Calculated properties

[r²SCAN] trigonal Cu2K4Sb3Te8 in P-3m1, #164, metal: K: reduction potential vs. K = 1.98 V, gravimetric potassium storage capacity in the initial reduction step = 48 mAh/g, oxidation potential vs. K metal = 2.12 V, first-step K extraction capacity = 14 mAh/g